Relaxed structures from a DFT study of Si on C's site near the interface of SiO2 on 4H-SiC(1-100)

They can include metastable forms and reference structures, such as a clean host or a free molecule. Learned potentials proposed many of the starting structures, and made any amorphous part.

A periodic cell (C79H4O69Si113, charge +2), relaxed in r2SCAN:
265
Lattice="12.3112 0 0 0 10.0772 0 -0.1149 0.7693 25.09" pbc="T T T"
Si 7.619 5.162 0.142
Si 4.518 5.283 0.13
C 7.769 7.074 0.137
C 4.58 7.199 0.086
C 1.482 7.19 0.21
H 3.025 10.044 0.153
Si 10.749 5.128 0.313
Si 1.479 5.298 0.288
C 10.756 7.024 0.316
C 6.069 4.586 1.018
Si 6.125 7.784 0.959
Si 6.085 2.705 1.092
Si 12.294 2.658 1.145
Si 3.022 2.793 1.102
C 9.153 4.549 1.101
Si 3.048 7.774 1.091
Si 9.214 7.783 1.145
C 6.158 9.664 1.111
C 9.197 9.665 1.142
Si 9.187 2.705 1.192
C 12.299 4.547 1.162
C 3.034 4.687 1.167
Si 12.286 7.778 1.162
C 3.037 9.641 1.177
C 12.23 9.65 1.175
Si 1.496 0.206 2.025
Si 4.588 0.216 1.989
Si 7.656 0.231 2.015
C 1.526 2.098 2.024
C 4.552 2.113 1.988
C 7.627 2.096 2.01
Si 10.723 0.197 2.077
C 10.738 2.091 2.063
C 6.105 7.121 2.738
Si 6.11 5.21 2.832
Si 9.183 5.2 2.888
Si 12.282 5.208 2.933
Si 3.043 5.259 2.925
C 3.046 7.148 2.893
C 9.236 7.109 2.888
C 12.28 7.11 2.925
Si 7.612 7.858 3.524
C 7.644 4.532 3.742
Si 4.59 7.767 3.744
Si 1.512 2.715 3.807
Si 4.57 2.719 3.781
Si 7.651 2.664 3.782
Si 10.742 2.709 3.827
C 1.512 4.606 3.832
C 4.59 4.617 3.791
C 10.727 4.603 3.812
Si 10.752 7.747 3.832
Si 1.512 7.76 3.805
C 1.499 9.645 3.812
C 4.594 9.647 3.783
C 10.738 9.627 3.845
C 7.667 9.698 3.782
Si 3.045 0.196 4.687
Si 6.111 0.205 4.68
Si 9.216 0.19 4.723
Si 12.284 0.195 4.721
C 3.047 2.091 4.696
C 6.109 2.083 4.682
C 9.201 2.078 4.713
C 12.282 2.092 4.713
Si 7.67 4.946 5.576
Si 1.509 5.228 5.607
Si 4.591 5.214 5.576
Si 10.746 5.215 5.601
C 1.516 7.123 5.593
C 4.568 7.125 5.554
Si 7.707 7.11 5.56
C 10.794 7.116 5.615
Si -0.022 2.718 6.491
Si 3.038 2.714 6.472
Si 6.107 2.662 6.473
Si 9.24 2.663 6.512
C 6.088 4.529 6.486
C 9.249 4.53 6.512
C -0.029 4.605 6.504
C 3.056 4.604 6.495
Si 0.006 7.755 6.526
Si 3.024 7.756 6.494
C -0.016 9.638 6.503
C 3.049 9.638 6.476
C 6.116 9.696 6.49
C 9.259 9.705 6.534
Si 5.895 7.875 6.609
Si 9.425 7.861 6.667
Si 10.796 0.228 7.437
C 1.506 2.089 7.37
C 4.569 2.083 7.35
C 7.669 2.08 7.367
C 10.787 2.098 7.427
Si 1.512 10.277 7.392
Si 4.554 10.296 7.386
Si 7.687 10.279 7.402
Si 6.127 5.211 8.242
Si -0.036 5.23 8.298
Si 3.06 5.225 8.291
Si 9.232 5.222 8.284
C -0.02 7.126 8.307
C 3.07 7.124 8.275
C 6.144 7.117 8.277
C 9.267 7.123 8.356
Si 1.498 2.706 9.149
Si 4.596 2.713 9.107
Si 7.673 2.715 9.141
C 7.667 4.608 9.11
C 4.603 9.622 9.138
Si 10.771 2.725 9.216
C 1.503 4.595 9.165
C 4.614 4.601 9.181
C 10.746 4.612 9.236
Si 4.599 7.745 9.195
Si 1.524 7.753 9.185
Si 7.697 7.76 9.193
C 1.515 9.639 9.169
C 7.692 9.638 9.162
C 10.778 9.645 9.204
Si 10.775 7.756 9.265
C 3.06 2.054 9.939
C 6.119 2.078 9.976
C 9.209 2.088 10.039
Si 3.064 10.239 10.043
Si 6.139 10.273 10.023
C 0.002 2.107 10.136
Si -0.006 10.283 10.122
Si 9.232 10.282 10.078
Si 1.497 5.241 10.943
Si 7.658 5.242 10.87
Si 4.658 5.221 11.009
C 1.533 7.134 10.954
C 4.673 7.118 10.955
C 7.692 7.139 10.961
Si 10.736 5.264 11.054
C 10.738 7.156 11.051
Si 3.049 2.708 11.643
Si 6.076 2.682 11.739
Si 9.223 2.692 11.819
C 3.047 4.594 11.767
C 9.133 4.567 11.798
Si 3.113 7.705 11.813
C 3.086 9.576 11.817
C 6.148 9.68 11.782
C 6.219 4.554 11.876
Si -0.007 7.773 11.861
Si 6.186 7.809 11.862
Si 9.188 7.823 11.916
C -0.003 9.635 11.909
C 9.233 9.699 11.861
Si -0.001 2.764 11.959
C -0.026 4.657 11.953
C 4.528 2.093 12.613
C 1.629 2.055 12.683
C 7.617 2.119 12.656
C 10.748 2.093 12.741
Si 1.577 10.228 12.729
Si 4.604 10.282 12.685
Si 7.659 10.33 12.707
Si 10.773 10.298 12.826
O 8.706 4.952 13.163
O 3.299 6.926 13.253
O -0.027 7.112 13.355
Si 3.007 5.334 13.487
O 6.385 7.49 13.48
O 8.975 7.562 13.537
Si 7.165 4.456 13.557
Si 0.099 5.509 13.653
H 10.677 2.485 13.767
O 7.32 2.838 13.9
O 2.14 2.524 13.975
H 4.639 9.817 14.085
Si 3.786 2.772 14.162
O 1.581 5.235 14.223
O 1.733 9.712 14.245
O 7.61 9.713 14.213
O 4.031 4.4 14.341
Si 7.653 8.083 14.371
O 10.83 9.823 14.384
O 11.376 5.081 14.803
O 6.658 5.124 14.895
O 4.223 2.061 15.512
O 2.793 7.732 15.747
Si 1.759 8.988 15.695
Si 11.184 9.394 15.92
O 7.635 7.789 15.953
O 0.234 8.507 15.974
O 11.013 3.079 16.439
Si 11.323 4.669 16.373
Si 6.105 5.157 16.419
O 5.065 6.4 16.47
O 9.943 8.645 16.594
O 11.498 0.595 16.833
Si 3.979 7.517 16.849
O 2.275 10.09 16.774
Si 4.201 2.825 16.948
O 5.489 3.773 16.981
O 2.952 3.845 17.084
O 0.443 4.92 17.124
O 10.109 5.441 17.084
O 4.616 9.015 17.12
O 7.41 5.271 17.313
Si 8.502 8.333 17.256
Si 11.688 2.028 17.473
O 0.93 2.411 17.704
Si 1.526 3.915 17.824
Si 3.581 10.139 17.751
O 7.763 9.628 17.947
O 4.167 1.561 17.964
Si 8.802 5.527 18.036
O 3.223 7.089 18.224
O 8.686 7.137 18.369
O 11.021 2.168 18.931
O 8.913 4.358 19.172
O 3.17 9.578 19.218
O 1.794 4.327 19.361
Si 8.017 10.201 19.476
Si 3.323 7.996 19.565
O 9.595 9.793 19.584
O 7.885 1.777 19.764
O 4.819 7.753 20.126
Si 8.562 3.225 20.311
O 11.701 8.145 20.303
Si 11.275 2.154 20.53
O 2.094 7.579 20.506
O 7.022 9.307 20.458
Si 10.687 9.368 20.69
Si 1.191 4.329 20.855
O 0.19 3.073 21.026
Si 6.114 8.058 21.03
O 11.55 10.704 21.019
O 9.892 2.755 21.117
O 0.371 5.723 21.061
Si 0.599 7.328 21.052
O 6.944 6.67 21.217
O 7.769 4.151 21.429
O 2.429 4.133 21.922
O 9.693 8.963 21.901
Si 7.793 5.622 22.125
O 9.241 6.397 22.336
O 5.494 8.337 22.5
O 0.564 7.9 22.563
Si 9.366 7.876 23.001
O 2.91 8.967 23.057
Si 2.733 4.498 23.459
Si 4.449 8.935 23.543
Si 1.387 8.797 23.6
O 4.086 5.406 23.727
O 7.3 5.458 23.682
O 0.767 10.316 23.671
O 4.943 10.501 23.694
O 7.637 0.914 23.828
O 10.495 0.874 23.859
O 1.453 5.42 23.888
O 8.001 8.254 23.86
H 10.703 5.476 23.996
O 10.616 8.146 24.032
Si 6.15 1.133 24.497
Si 11.981 1.052 24.536
Si 9.068 1.223 24.55
O 2.846 3.26 24.555
O 5.935 2.739 24.707
O -0.1 2.668 24.757
O 9.09 2.841 24.781

A periodic cell (C79H4O69Si113, charge +3, net moment 1 μB), relaxed in r2SCAN:
265
Lattice="12.3112 0 0 0 10.0772 0 -0.1149 0.7693 25.09" pbc="T T T"
Si 7.627 5.147 0.129
Si 4.527 5.281 0.127
C 7.805 7.061 0.105
C 4.6 7.198 0.087
C 1.492 7.19 0.207
H 3.039 10.044 0.153
Si 10.754 5.106 0.294
Si 1.489 5.297 0.284
C 10.765 7.007 0.269
C 6.079 4.586 1.014
Si 6.136 7.789 0.972
Si 6.093 2.703 1.091
Si 12.303 2.658 1.141
Si 3.032 2.793 1.099
C 9.161 4.544 1.093
Si 3.061 7.776 1.097
Si 9.234 7.8 1.141
C 6.173 9.663 1.109
C 9.212 9.668 1.133
Si 9.195 2.7 1.188
C -0.005 4.549 1.157
C 3.043 4.688 1.167
Si 12.302 7.789 1.162
C 3.05 9.642 1.177
C 12.24 9.654 1.171
Si 1.508 0.209 2.025
Si 4.599 0.216 1.993
Si 7.667 0.231 2.017
C 1.535 2.101 2.023
C 4.561 2.113 1.988
C 7.636 2.094 2.008
Si 10.735 0.203 2.076
C 10.747 2.094 2.06
C 6.128 7.121 2.746
Si 6.118 5.21 2.832
Si 9.191 5.202 2.878
Si 12.289 5.211 2.929
Si 3.052 5.261 2.926
C 3.061 7.15 2.897
C 9.259 7.112 2.854
C 12.289 7.113 2.918
Si 7.661 7.848 3.517
C 7.652 4.534 3.737
Si 1.52 2.718 3.807
Si 4.578 2.719 3.782
Si 7.658 2.666 3.779
Si 10.749 2.713 3.825
C 1.517 4.609 3.831
C 4.597 4.617 3.792
C 10.731 4.607 3.808
Si 10.762 7.75 3.819
Si 1.524 7.763 3.803
Si 4.609 7.766 3.75
C 1.508 9.647 3.812
C 4.604 9.647 3.787
C 10.746 9.63 3.841
C 7.68 9.694 3.781
Si -0.019 0.198 4.718
Si 3.055 0.197 4.69
Si 6.123 0.199 4.685
Si 9.222 0.195 4.718
C 3.053 2.093 4.698
C 6.117 2.082 4.685
C 9.208 2.082 4.712
C 12.288 2.095 4.712
Si 7.654 4.948 5.57
Si 1.51 5.232 5.607
Si 4.59 5.216 5.579
Si 10.743 5.22 5.596
C 1.519 7.127 5.594
C 4.578 7.126 5.562
Si 7.691 7.114 5.556
C 10.787 7.121 5.606
Si -0.019 2.722 6.489
Si 3.039 2.717 6.474
Si 6.104 2.664 6.475
Si 9.237 2.67 6.507
C 6.086 4.529 6.491
C 9.242 4.542 6.508
C 3.053 4.607 6.498
C 12.277 4.609 6.503
Si 0.008 7.759 6.519
Si 3.033 7.758 6.497
C -0.015 9.642 6.503
C 3.051 9.64 6.481
C 6.116 9.697 6.5
C 9.258 9.712 6.532
Si 5.917 7.866 6.635
Si 9.428 7.876 6.655
Si 10.798 0.231 7.431
C 1.504 2.092 7.372
C 4.568 2.086 7.355
C 7.669 2.086 7.369
C 10.785 2.103 7.424
Si 1.516 10.278 7.391
Si 4.558 10.297 7.39
Si 7.683 10.284 7.4
Si 6.113 5.22 8.246
Si -0.039 5.235 8.293
Si 3.053 5.231 8.292
Si 9.22 5.229 8.276
C -0.028 7.129 8.304
C 3.064 7.129 8.283
C 6.122 7.123 8.311
C 9.25 7.129 8.342
Si 1.496 2.708 9.148
Si 4.585 2.72 9.106
Si 7.666 2.721 9.135
C 7.658 4.612 9.113
C 4.599 9.629 9.149
Si 10.778 2.725 9.205
C 1.492 4.598 9.168
C 4.604 4.607 9.19
C 10.733 4.612 9.237
Si 4.594 7.748 9.208
Si 1.519 7.756 9.184
Si 7.683 7.765 9.188
C 1.512 9.642 9.174
C 7.689 9.646 9.166
C 10.775 9.646 9.203
Si 10.767 7.756 9.251
C 3.054 2.06 9.946
C 6.114 2.087 9.977
C 9.205 2.092 10.038
Si 3.061 10.243 10.047
Si 6.134 10.281 10.023
C -0.004 2.106 10.138
Si -0.006 10.28 10.12
Si 9.234 10.276 10.072
Si 1.488 5.245 10.943
Si 7.629 5.254 10.859
Si 4.629 5.238 11.011
Si 10.745 5.253 11.044
C 1.522 7.136 10.957
C 4.659 7.131 10.976
C 7.682 7.146 10.962
C 10.722 7.146 11.044
Si 3.035 2.714 11.648
Si 6.045 2.699 11.723
Si 9.256 2.67 11.794
C 3.03 4.6 11.776
C 9.084 4.571 11.834
Si 3.103 7.712 11.825
C 3.082 9.583 11.826
C 6.151 9.702 11.793
C 6.199 4.568 11.885
Si -0.013 7.767 11.861
Si 6.176 7.816 11.869
Si 9.182 7.818 11.911
C -0.008 9.631 11.909
C 9.237 9.698 11.861
Si 0.001 2.76 11.957
C -0.042 4.651 11.958
C 4.519 2.105 12.622
C 1.618 2.053 12.691
C 7.584 2.138 12.672
C 10.735 2.086 12.746
Si 1.575 10.225 12.736
Si 4.596 10.291 12.695
Si 7.681 10.314 12.712
Si 10.782 10.282 12.832
O 8.705 4.919 13.176
O 3.273 6.934 13.268
O -0.051 7.108 13.354
Si 2.986 5.344 13.497
O 6.386 7.487 13.485
O 8.968 7.537 13.529
Si 7.114 4.499 13.55
Si 0.08 5.508 13.661
H 10.66 2.485 13.769
O 7.419 2.861 13.868
O 2.125 2.525 13.982
H 4.643 9.829 14.095
Si 3.766 2.783 14.174
O 1.559 5.232 14.229
O 7.629 9.708 14.217
O 4.015 4.409 14.345
O 1.726 9.707 14.251
Si 7.657 8.074 14.38
O 10.822 9.816 14.387
O 11.35 5.074 14.801
O 6.632 5.101 14.912
O 4.232 2.074 15.515
Si 1.753 8.985 15.704
O 2.787 7.729 15.758
Si 11.179 9.388 15.928
O 7.635 7.776 15.955
O 0.227 8.501 15.976
O 11 3.076 16.44
Si 11.312 4.665 16.376
Si 6.09 5.157 16.451
O 5.061 6.403 16.481
O 9.938 8.634 16.592
O 11.488 0.595 16.83
O 2.267 10.091 16.779
Si 3.97 7.518 16.864
Si 4.189 2.825 16.962
O 5.478 3.773 17.008
O 2.94 3.843 17.078
O 0.436 4.918 17.116
O 10.105 5.444 17.088
O 4.606 9.016 17.13
O 7.413 5.266 17.31
Si 8.5 8.325 17.263
Si 11.679 2.027 17.474
O 0.92 2.411 17.702
Si 1.515 3.915 17.823
Si 3.568 10.137 17.762
O 7.758 9.621 17.942
O 4.153 1.56 17.97
Si 8.802 5.522 18.044
O 3.218 7.085 18.237
O 8.68 7.132 18.378
O 11.013 2.166 18.932
O 8.912 4.351 19.175
O 3.156 9.575 19.227
O 1.784 4.33 19.359
Si 8.019 10.194 19.47
Si 3.319 7.994 19.578
O 9.6 9.785 19.566
O 7.887 1.767 19.757
O 4.816 7.758 20.135
Si 8.56 3.212 20.307
O 11.707 8.139 20.3
Si 11.274 2.152 20.531
O 2.097 7.573 20.524
O 7.032 9.297 20.456
Si 10.694 9.366 20.672
Si 1.188 4.326 20.857
O 0.188 3.07 21.029
Si 6.119 8.054 21.028
O 11.55 10.701 21.014
O 9.888 2.747 21.121
O 0.368 5.72 21.071
Si 0.599 7.323 21.058
O 6.945 6.661 21.21
O 7.756 4.132 21.421
O 2.432 4.13 21.919
O 9.694 8.956 21.882
Si 7.784 5.602 22.109
O 9.241 6.375 22.315
O 5.52 8.335 22.507
O 0.556 7.903 22.571
Si 9.367 7.854 22.957
O 2.924 8.956 23.053
Si 2.74 4.496 23.454
Si 4.464 8.934 23.54
Si 1.401 8.798 23.594
O 4.093 5.407 23.725
O 7.305 5.449 23.671
O 0.783 10.317 23.67
O 4.951 10.501 23.694
O 7.648 0.907 23.824
O 10.508 0.87 23.854
O 1.462 5.421 23.886
O 8.024 8.249 23.855
H 10.711 5.453 23.977
O 10.601 8.144 24.018
Si 6.16 1.132 24.492
Si 11.994 1.056 24.528
Si 9.08 1.225 24.538
O 2.855 3.262 24.553
O 5.948 2.738 24.706
O -0.092 2.671 24.753
O 9.1 2.841 24.776

A periodic cell (C79H4O69Si113, charge +4), relaxed in r2SCAN:
265
Lattice="12.3112 0 0 0 10.0772 0 -0.1149 0.7693 25.09" pbc="T T T"
Si 7.623 5.137 0.118
Si 4.522 5.281 0.118
C 7.819 7.053 0.089
C 4.596 7.199 0.08
H 3.033 10.048 0.147
C 1.481 7.189 0.202
Si 10.749 5.088 0.285
Si 1.486 5.296 0.277
C 10.759 6.99 0.263
C 6.076 4.589 1.012
Si 6.118 7.797 0.977
Si 6.089 2.705 1.086
Si 12.3 2.658 1.137
Si 3.028 2.796 1.091
C 9.157 4.542 1.095
Si 3.054 7.78 1.093
C 6.171 9.664 1.106
C 9.208 9.674 1.135
Si 9.19 2.697 1.189
C 12.304 4.55 1.155
C 3.041 4.69 1.163
Si 9.214 7.818 1.166
Si 12.301 7.797 1.168
C 3.045 9.645 1.17
C 12.234 9.657 1.168
Si 1.504 0.213 2.022
Si 4.591 0.222 1.989
Si 7.659 0.237 2.017
C 1.533 2.103 2.019
C 4.558 2.116 1.985
C 7.631 2.096 2.009
Si 10.734 0.207 2.078
C 10.744 2.096 2.06
C 6.123 7.122 2.744
Si 6.116 5.21 2.828
Si 9.192 5.197 2.88
Si 12.286 5.211 2.926
Si 3.049 5.263 2.921
C 9.258 7.11 2.872
C 12.283 7.114 2.916
C 3.055 7.153 2.891
Si 7.636 7.86 3.52
C 7.651 4.537 3.735
Si 4.596 7.772 3.749
Si 1.518 2.721 3.803
Si 4.575 2.723 3.779
Si 7.656 2.668 3.78
Si 10.748 2.714 3.825
C 1.516 4.612 3.827
C 4.596 4.621 3.788
C 10.732 4.608 3.807
Si 1.521 7.767 3.802
Si 10.765 7.756 3.833
C 10.745 9.633 3.842
C 1.506 9.65 3.809
C 4.602 9.651 3.782
C 7.677 9.697 3.784
Si -0.019 0.203 4.72
Si 3.051 0.202 4.688
Si 6.116 0.208 4.683
Si 9.224 0.198 4.723
C 3.052 2.097 4.695
C 6.114 2.087 4.682
C 9.207 2.085 4.711
C 12.288 2.098 4.71
Si 7.661 4.949 5.568
Si 1.51 5.234 5.603
Si 4.591 5.219 5.575
Si 10.748 5.223 5.596
C 1.518 7.129 5.59
C 4.572 7.129 5.555
Si 7.707 7.115 5.565
C 10.797 7.123 5.61
Si -0.018 2.725 6.487
Si 3.04 2.72 6.471
Si 6.107 2.668 6.474
Si 9.239 2.671 6.508
C 6.089 4.535 6.488
C 9.249 4.544 6.508
C -0.029 4.612 6.502
C 3.055 4.609 6.494
Si 0.011 7.764 6.524
Si 3.028 7.763 6.495
C -0.013 9.646 6.503
C 3.052 9.644 6.477
C 6.119 9.701 6.493
C 9.263 9.716 6.533
Si 5.904 7.876 6.617
Si 9.434 7.877 6.66
Si 10.799 0.237 7.436
C 1.507 2.095 7.371
C 4.57 2.09 7.354
C 7.671 2.089 7.368
C 10.789 2.108 7.425
Si 1.515 10.283 7.393
Si 4.556 10.302 7.39
Si 7.687 10.287 7.403
Si 6.122 5.221 8.244
Si -0.035 5.239 8.291
Si 3.057 5.233 8.289
Si 9.226 5.233 8.277
C -0.022 7.132 8.305
C 3.068 7.131 8.278
C 6.136 7.126 8.29
C 9.259 7.131 8.345
Si 1.497 2.713 9.145
Si 4.591 2.723 9.107
Si 7.672 2.725 9.137
C 7.666 4.617 9.114
C 4.604 9.632 9.145
Si 10.775 2.731 9.207
C 1.499 4.601 9.166
C 4.612 4.61 9.186
C 10.741 4.616 9.236
Si 1.522 7.76 9.187
Si 4.596 7.753 9.203
Si 7.691 7.771 9.192
C 1.515 9.645 9.172
C 7.692 9.648 9.165
C 10.777 9.651 9.205
Si 10.774 7.764 9.26
C 3.057 2.062 9.947
C 6.121 2.088 9.98
C 9.209 2.094 10.04
Si 6.139 10.283 10.029
C 0.001 2.109 10.139
Si 3.062 10.248 10.05
Si -0.005 10.284 10.126
Si 9.234 10.284 10.081
Si 1.492 5.249 10.943
Si 7.649 5.26 10.866
Si 4.645 5.237 11.012
Si 10.74 5.265 11.044
C 1.526 7.139 10.956
C 4.668 7.132 10.966
C 7.687 7.149 10.96
C 10.728 7.152 11.043
Si 3.044 2.725 11.646
Si 6.06 2.702 11.728
Si 9.244 2.691 11.802
C 3.039 4.605 11.774
C 9.109 4.568 11.822
Si 3.104 7.714 11.824
C 3.085 9.588 11.823
C 6.149 9.697 11.793
C 6.217 4.566 11.885
Si -0.012 7.769 11.866
Si 6.183 7.817 11.872
Si 9.184 7.823 11.921
C -0.008 9.632 11.91
C 9.234 9.701 11.865
Si -0.007 2.768 11.95
C -0.035 4.653 11.957
C 4.525 2.107 12.62
C 1.634 2.051 12.706
C 7.602 2.123 12.689
Si 1.567 10.217 12.75
Si 4.6 10.293 12.7
Si 7.671 10.32 12.731
C 10.739 2.083 12.754
Si 10.775 10.285 12.845
O 8.715 4.935 13.176
O 3.285 6.938 13.262
O -0.042 7.108 13.355
Si 2.995 5.349 13.5
O 6.388 7.483 13.482
O 8.971 7.546 13.534
Si 7.148 4.489 13.564
Si 0.083 5.509 13.667
H 10.671 2.487 13.777
O 7.375 2.849 13.885
O 2.132 2.513 13.982
H 4.638 9.832 14.1
Si 3.781 2.786 14.18
O 1.567 5.228 14.223
O 7.618 9.699 14.228
O 4.021 4.411 14.343
O 1.73 9.69 14.254
Si 7.656 8.066 14.387
O 10.825 9.808 14.392
O 11.354 5.071 14.801
O 6.639 5.107 14.911
O 4.233 2.067 15.515
Si 1.754 8.97 15.714
O 2.787 7.715 15.761
Si 11.18 9.38 15.936
O 7.635 7.763 15.959
O 0.226 8.489 15.977
O 11.006 3.07 16.435
Si 11.315 4.66 16.378
Si 6.097 5.15 16.45
O 5.06 6.391 16.487
O 9.935 8.632 16.598
O 11.496 0.588 16.832
O 2.268 10.082 16.779
Si 3.97 7.505 16.872
Si 4.196 2.817 16.966
O 5.486 3.763 17.001
O 2.946 3.835 17.078
O 0.443 4.914 17.108
O 10.109 5.438 17.09
O 4.605 9.003 17.136
O 7.416 5.259 17.314
Si 8.498 8.317 17.267
Si 11.682 2.022 17.473
O 0.923 2.407 17.704
Si 1.519 3.911 17.82
Si 3.569 10.128 17.766
O 7.75 9.612 17.941
O 4.157 1.55 17.97
Si 8.805 5.517 18.045
O 3.213 7.076 18.244
O 8.682 7.126 18.383
O 11.01 2.161 18.929
O 8.915 4.348 19.179
O 3.152 9.569 19.23
O 1.781 4.332 19.356
Si 8.012 10.191 19.464
Si 3.31 7.989 19.581
O 9.592 9.781 19.567
O 7.881 1.762 19.752
O 4.804 7.751 20.149
Si 8.559 3.202 20.301
O 11.698 8.132 20.297
Si 11.271 2.148 20.527
O 2.089 7.574 20.535
O 7.029 9.294 20.457
Si 10.693 9.365 20.662
Si 1.183 4.322 20.85
O 0.185 3.066 21.029
Si 6.115 8.053 21.023
O 11.549 10.696 21.012
O 9.884 2.737 21.121
O 0.362 5.714 21.077
Si 0.589 7.316 21.056
O 6.944 6.661 21.213
O 7.75 4.12 21.419
O 2.429 4.127 21.913
O 9.7 8.956 21.885
Si 7.775 5.589 22.098
O 9.235 6.364 22.32
O 5.529 8.337 22.513
O 0.532 7.9 22.575
Si 9.354 7.846 22.938
O 2.918 8.948 23.049
Si 2.738 4.494 23.443
Si 4.459 8.937 23.528
Si 1.392 8.797 23.582
O 4.091 5.406 23.72
O 7.299 5.441 23.666
O 0.78 10.317 23.668
O 4.939 10.503 23.695
O 7.642 0.904 23.822
O 10.502 0.868 23.854
O 1.46 5.421 23.881
O 8.024 8.255 23.864
H 10.706 5.442 23.966
O 10.559 8.152 24.043
Si 6.152 1.136 24.483
Si 11.991 1.059 24.52
Si 9.074 1.228 24.53
O 2.852 3.263 24.549
O 5.946 2.74 24.703
O -0.097 2.673 24.75
O 9.094 2.842 24.776
